{"compound": "SrIn2O4", "space_group": "Pnma", "system": "interstitial H", "method": "r2SCAN with HSE06 band edges", "transition level ε(1+/0) measured from the VBM [eV]": 3.44, "transition level ε(1+/0) measured down from the CBM [eV]": 0.02}
{"compound": "FeAs2", "space_group": "Pnnm, orthorhombic", "system": "Si incorporated on the As sublattice", "method": "r2SCAN with HSE06 band edges", "remark": "further charges may be stable", "transition level ε(2+/1−) measured from the VBM [eV]": 0.41, "transition level ε(2+/1−) measured down from the CBM [eV]": 0.90}
{"compound": "GaInZnO4", "space_group": "R3m, rhombohedral", "system": "As incorporated on the In sublattice", "method": "DD-RSH-CAM", "remark": "further charges may be stable", "transition level ε(2+/0) measured from the VBM [eV]": 3.64, "transition level ε(2+/0) measured down from the CBM [eV]": 0.83}
{"compound": "WO2Cl2", "space_group": "Pmc21, orthorhombic", "system": "N incorporated on the O sublattice, site 2a at 0 0.49 0.48", "method": "HSE06", "transition level ε(3+/2+) measured from the VBM [eV]": 0.76, "transition level ε(3+/2+) measured down from the CBM [eV]": 2.43, "transition level ε(2+/1+) measured from the VBM [eV]": 1.46, "transition level ε(2+/1+) measured down from the CBM [eV]": 1.74, "transition level ε(1+/1−) measured from the VBM [eV]": 1.54, "transition level ε(1+/1−) measured down from the CBM [eV]": 1.66}
{"compound": "ErNaCs2Cl6", "space_group": "Fm-3m, cubic", "system": "interstitial H atom", "method": "r2SCAN+rVV10 with HSE06 band edges", "remark": "4f levels left out", "transition level ε(1+/1−) measured from the VBM [eV]": 3.76, "transition level ε(1+/1−) measured down from the CBM [eV]": 2.95}
{"compound": "In2SnO5", "space_group": "Cmcm", "system": "In on Sn's site", "method": "HSE06", "transition level ε(2+/1+) measured from the VBM [eV]": 0.57, "transition level ε(2+/1+) measured down from the CBM [eV]": 2.35, "transition level ε(1+/1−) measured from the VBM [eV]": 1.17, "transition level ε(1+/1−) measured down from the CBM [eV]": 1.75}
{"compound": "Al4BaO7", "space_group": "Pnma, orthorhombic", "system": "vacancy on the O sublattice, site 8d at 0.11 0.61 0.65", "method": "r2SCAN with HSE06 band edges", "remark": "further charges may be stable", "transition level ε(2+/0) measured from the VBM [eV]": 3.91, "transition level ε(2+/0) measured down from the CBM [eV]": 2.12}
{"compound": "Th2NaK3O6", "space_group": "C2/c, monoclinic", "system": "interstitial H atom", "method": "r2SCAN with HSE06 band edges", "transition level ε(1+/1−) measured from the VBM [eV]": 3.58, "transition level ε(1+/1−) measured down from the CBM [eV]": 1.68}
{"compound": "HfCa6O8", "space_group": "Fm-3m, cubic", "system": "vacancy on the O sublattice, site 24e at 0.22 0 0", "method": "DD-RSH-CAM", "remark": "further charges may be stable", "transition level ε(2+/1+) measured from the VBM [eV]": 3.96, "transition level ε(2+/1+) measured down from the CBM [eV]": 3.82, "transition level ε(1+/0) measured from the VBM [eV]": 5.42, "transition level ε(1+/0) measured down from the CBM [eV]": 2.36}
{"compound": "Ba6SrZr(BO3)6", "space_group": "R-3", "system": "interstitial H", "method": "r2SCAN with HSE06 band edges", "transition level ε(1+/1−) measured from the VBM [eV]": 3.44, "transition level ε(1+/1−) measured down from the CBM [eV]": 2.43}
{"compound": "sapphire (Al2O3)", "system": "Si incorporated on the Al sublattice paired with C incorporated on the Al sublattice", "method": "r2SCAN", "remark": "C_Al–Si_Al(-2) has rearranged away from the named sites; the host may rearrange around C_Al–Si_Al(-2)", "transition level ε(1−/2−) measured from the VBM [eV]": 4.86}
{"compound": "Ag2La2O2TeSe", "space_group": "P4mm, tetragonal", "system": "vacancy on the Se sublattice", "method": "r2SCAN with HSE06 band edges", "transition level ε(2+/1+) measured from the VBM [eV]": 0.27, "transition level ε(2+/1+) measured down from the CBM [eV]": 1.78, "transition level ε(1+/0) measured from the VBM [eV]": 0.34, "transition level ε(1+/0) measured down from the CBM [eV]": 1.71, "transition level ε(0/1−) measured from the VBM [eV]": 1.95, "transition level ε(0/1−) measured down from the CBM [eV]": 0.10}